r²SCAN+U predicts that orthorhombic CrSr2O4Cl (space group Pbcm) has an elastic tensor component C44 of 34.7 GPa, an elastic tensor component C55 of 22.9 GPa and an elastic tensor component C66 of 30.7 GPa.